Simulation summary

According to r2SCAN, the (10-10) surface plane of Al1 Mn2 O6 in P-31m (d_slab = 12.2 Å) has a work function of 6.38 eV.